Simulation summary

Calculations on an isolated system of two neutral zirconium atoms (lowest-energy electronic state found) with scalar-relativistic r²SCAN yield an energy of the next electron configuration found above the lowest (1.5 Å apart) of 0.52 eV, an energy of the next electron configuration found above the lowest (1.6 Å apart) of 0.49 eV, an energy of the next electron configuration found above the lowest (1.8 Å apart) of 0.36 eV, an energy of the next electron configuration found above the lowest (2 Å apart) of 0.39 eV and an energy of the next electron configuration found above the lowest (2.2 Å apart) of 0.12 eV.

With scalar-relativistic r²SCAN, we obtain for the Cd + La system (two neutral atoms in free space) (lowest-energy electronic state found) an energy of the next electron configuration found above the lowest (0.9 Å apart) of 0.07 eV, an energy of the next electron configuration found above the lowest (1 Å apart) of 0.10 eV, an energy of the next electron configuration found above the lowest (1.1 Å apart) of 0.41 eV, an energy of the next electron configuration found above the lowest (1.2 Å apart) of 0.57 eV, an energy of the next electron configuration found above the lowest (1.3 Å apart) of 0.45 eV and an energy of the next electron configuration found above the lowest (1.4 Å apart) of 0.20 eV.

Calculations on an isolated pair of neutral Si and Cs atoms (lowest electronic state found) with scalar-relativistic r²SCAN yield an energy of the next electron configuration found above the lowest (0.9 Å apart) of 0.01 eV, an energy of the next electron configuration found above the lowest (1 Å apart) of 0.74 eV, an energy of the next electron configuration found above the lowest (1.1 Å apart) of 0.02 eV, an energy of the next electron configuration found above the lowest (1.2 Å apart) of 0.86 eV, an energy of the next electron configuration found above the lowest (2.2 Å apart) of 0.63 eV and an energy of the next electron configuration found above the lowest (2.4 Å apart) of 0.04 eV.

Calculations on the Ar + As system (two neutral atoms in free space) (lowest-energy electronic state found) with scalar-relativistic r²SCAN yield an energy of the next electron configuration found above the lowest (0.8 Å apart) of 0.09 eV, an energy of the next electron configuration found above the lowest (0.9 Å apart) of 0.95 eV, an energy of the next electron configuration found above the lowest (2.2 Å apart) of 0.29 eV, an energy of the next electron configuration found above the lowest (2.4 Å apart) of 0.46 eV and an energy of the next electron configuration found above the lowest (2.6 Å apart) of 0.98 eV.